First-principles data

compound & symmetry & theory & result & expt. \\
\hline
Hf8In2C3N3 & P-3m1 & r2SCAN & ρλ product along the least favorable axis 56.3 ×10⁻¹⁶ Ω m² & - \\
tetragonal Sc$_{2}$MgRh$_{4}$In & P4/mmm, no. 123 & r2SCAN & small-sphere absorption in water over the 400–700 nm range 20 μm²/μm³; small-sphere absorption in water over the 700–1350 nm range 4.9 μm²/μm³ & - \\
monoclinic Tl$_{4}$OBrF & P2$_{1}$/m, no. 11 & r2SCAN+rVV10 & energy above hull (E$_{hull}$) 64 meV atom⁻¹; cohesive energy E$_{c}$ 3.13 eV atom⁻¹; ρ$_{calc}$ 8.22 g cm⁻³; E$_{form}$ (SOC) -0.961 eV atom⁻¹ & - \\
BaMnCuAs2 & I-4m2 & r2SCAN & mean imaginary part of the interband dielectric function from 800 to 2500 nm 9.0 & - \\
Ti6Ru7Al16 & Fm-3m & r2SCAN & bulk modulus K 153 GPa & - \\
monoclinic Y$_{3}$Ni$_{7}$As$_{4}$ & C2/m, no. 12 & r2SCAN & real relative permittivity (n² − k²) at 633 nm 5.1; imaginary part of the relative permittivity at 633 nm 17 & - \\
K2CoBr2Cl4 & C2/m & r2SCAN+U+rVV10 & Co NQCC (absolute value) 119 MHz; highest ν$_{NQR}$(Co) 25.5 MHz; EFG tensor eigenvalue V$_{zz}$ for Br 43.4 ×10²¹ V/m²; η of the EFG at Br 0.04; Br NQCC (absolute value) 324 MHz; highest ν$_{NQR}$(Br) 162 MHz & - \\
hexagonal Ca$_{7}$Au$_{3}$ & P6$_{3}$mc, no. 186 & r2SCAN & ⟨V$_{Bader}$⟩(Ca) 21.2 Å^3; ⟨V$_{Bader}$⟩(Au) 54.6 Å^3 & - \\
Cs3SI & Pnma & r2SCAN+rVV10 & atomic volume 47.8 Å^3/atom & - \\
tetragonal MgHfTi & P4/nmm, no. 129 & r2SCAN & size of the spin moment per titanium atom with spin-orbit interaction included 0.32 Bohr magnetons & - \\
monoclinic Na$_{3}$Ho$_{2}$ErS$_{6}$ & C2/m, no. 12 & r2SCAN & ⟨V$_{Bader}$⟩(Na) 9.3 Å^3; ⟨V$_{Bader}$⟩(Ho) 15.1 Å^3; ⟨V$_{Bader}$⟩(Er) 14.7 Å^3; ⟨V$_{Bader}$⟩(S) 32.4 Å^3 & - \\
tetragonal Ti$_{2}$MnRh & P4/mmm, no. 123 & r2SCAN & color coordinate L* 80; color coordinate a* -2; yellowness (b*) -1; C* (CIELAB color) 2 & - \\
orthorhombic Sb$_{2}$OS$_{2}$ & Cmc2$_{1}$, no. 36 & r2SCAN+rVV10 shifted to the HSE06 gap & static refractive index n(0) 3.31; ε$_{inf}$ 11.0; n at 589 nm 4.07; double refraction at long wavelengths 0.482; refractive-index anisotropy at 589 nm 0.880; photon energy at which the direct absorption coefficient reaches 1 μm⁻¹ 1.15 eV & Sb2OS2 (kermesite, P-1): refractive index 2.75 (at 589 nm, anisotropic crystal) \\
defect chalcopyrite CdGa$_{2}$Se$_{4}$ & I$\bar{4}$, no. 82 & GW (G₀W₀@r2SCAN) & theoretical direct band gap 2.80 eV; quasiparticle residue at the top of the valence band 0.77; quasiparticle weight at the conduction band minimum 0.80; theoretical band gap with SOC 2.67 eV; theoretical lowest direct bandgap including spin-orbit interaction 2.67 eV & smallest direct gap 2.5 eV (photoconductivity), band gap 2.43 eV (defect chalcopyrite, 298 K) \\
rhombohedral Au$_{2}$In$_{3}$Sn & R3m, no. 160 & r2SCAN & imaginary part of the interband dielectric function at 3 eV 9.1; imaginary part of the interband dielectric function at 5 eV 3.5 & - \\
orthorhombic MgCuGa & Imma, no. 74 & r2SCAN & Cu 3d contribution to N(E$_{F}$) in states per eV per Cu atom 0.080; Ga 4s contribution to N(E$_{F}$) in states per eV per Ga atom 0.098; Ga 4p contribution to N(E$_{F}$) in states per eV per Ga atom 0.30 & - \\
monoclinic caesium hydrogen sulfate & - & r2SCAN & EFG tensor eigenvalue V$_{zz}$ for Cs 3.52 ×10²¹ V/m²; η of the EFG at Cs 0.54; Cs NQCC (absolute value) 0.292 MHz; highest ν$_{NQR}$(Cs) 0.061 MHz; EFG tensor eigenvalue V$_{zz}$ for H 2.46 ×10²¹ V/m²; η of the EFG at H 0.16 & - \\
trigonal CsRbCeF$_{6}$ & P$\bar{3}$1c, no. 163 & r2SCAN & EFG tensor eigenvalue V$_{zz}$ for Cs 6.27 ×10²¹ V/m²; η of the EFG at Cs 0.00; Cs NQCC (absolute value) 0.520 MHz; highest ν$_{NQR}$(Cs) 0.111 MHz; EFG tensor eigenvalue V$_{zz}$ for Rb 4.05 ×10²¹ V/m²; η of the EFG at Rb 0.00 & - \\
orthorhombic Ba$_{6}$Mg$_{5}$Ag & Cmmm, no. 65 & r2SCAN & elastic constant C$_{44}$ 15.7 GPa; elastic constant C$_{55}$ 15.9 GPa; elastic constant C$_{66}$ 3.7 GPa & - \\
TiZn & Pmma & r2SCAN & N(E$_{F}$) 0.56 per eV per atom & - \\
tetragonal Sr$_{2}$MgZn$_{3}$Ge$_{4}$ & P$\bar{4}$m2, no. 115 & r2SCAN & real relative permittivity (n² − k²) at 633 nm 9.9; imaginary part of the relative permittivity at 633 nm 15 & - \\
cubic Ir1 O6 Sr2 Zr1 & Fm$\bar{3}$m, #225 & r2SCAN & magnetisation μ$_{0M}$ 0.089 T; spin polarization P at the Fermi energy -98 % & - \\
triclinic BaAg$_{2}$NpBr$_{8}$ & P$\bar{1}$, no. 2 & r2SCAN+U & absolute difference between majority- and minority-spin VBM energies 0.00 eV; spin splitting between the conduction band edges 0.83 eV & - \\
orthorhombic VCr$_{2}$Ir$_{3}$ & Cmmm, no. 65 & r2SCAN & occupation n_3d per V atom 3.8; centre of gravity of the occupied V 3d states with respect to the Fermi energy -2.39 eV; occupation n_3d per Cr atom 5.0; centre of gravity of the occupied Cr 3d states with respect to the Fermi energy -2.12 eV; occupation n_5d per Ir atom 7.9; centre of gravity of the occupied Ir 5d states with respect to the Fermi energy -3.40 eV & - \\
monoclinic SrSi(PO$_{4}$)$_{2}$ & C2/m, no. 12 & r2SCAN & EFG tensor eigenvalue V$_{zz}$ for P -2.83 ×10²¹ V/m²; η of the EFG at P 0.02 & - \\
tetragonal K$_{4}$FeSe$_{4}$ & P4$_{2}$/nmc, no. 137 & r2SCAN+rVV10 & closest Fe–Se contact distance 2.33 angstrom; closest K–Se contact distance 3.32 angstrom & - \\
La2Ni2Ir & Immm & r2SCAN & heat of formation -0.47 eV atom⁻¹ & - \\
monoclinic Ba$_{3}$Ag$_{2}$N & C2/c, no. 15 & r2SCAN & closest Ba–N contact distance 2.47 angstrom; nearest-neighbour spacing d(Ag–Ag) 2.84 angstrom & - \\
Sr2Pd3Au & R-3m & r2SCAN & imaginary part of the interband dielectric function at 3 eV 9.7; imaginary part of the interband dielectric function at 5 eV 5.2 & - \\
Ca2C2H & C2/c & r2SCAN & N(E$_{F}$) 0.35 per eV per atom & - \\
monoclinic YMg$_{3}$Ag & P2$_{1}$/m, no. 11 & r2SCAN & real relative permittivity (n² − k²) at 633 nm -9.7; imaginary part of the relative permittivity at 633 nm 18 & - \\
LaYSi & P4/nmm & r2SCAN & λ$_{dip}$ (reflectance) 440 nm; reflectivity at the dip 43 % & - \\